Computed values

DFT (PBE) run on MgZnSi₂O₆ [No. 146] finished: mean electron effective mass = 0.39 m_e